Computed values

Li3YS3 (R-3) | DFT (r2SCAN) | principal component of the electric field gradient at the sulfur site: 1.49 ×10²¹ V/m² | ηQ(S): 0.47 | S quadrupolar coupling constant CQ (absolute value): 2.51 MHz | highest ν_NQR(S): 1.30 MHz
PdSr (Cmcm) | DFT (r2SCAN) | unscreened Drude plasma frequency ħω_p: 2.14 eV | lowest bare plasma energy over all polarisations: 1.87 eV | lowest volume plasmon energy Ep: 6.37 eV | negative of the ratio of the real to the imaginary part of the permittivity at 633 nm: 0.10 | opaque-surface solar absorptance α_sol: 49 % | visible light transmittance of a 10 nm film: 39 %
TlPdF4 (C2/c) | DFT (r2SCAN) | maximum local spin magnetic moment μ_spin within a sphere: 0.54 Bohr magnetons | energy difference E_non-AM − EAM between the most stable non-altermagnetic and altermagnetic orders: -0.9 meV per magnetic atom
RhRu5Ti6 (Immm) | DFT (r2SCAN) | shear modulus of elasticity: 111 GPa | Young's modulus (Y): 286 GPa | Poisson's coefficient ν: 0.29 | ρ: 8.59 g cm⁻³ | bulk modulus −V(∂P/∂V): 227 GPa | Ranganathan–Ostoja-Starzewski anisotropy index: 0.30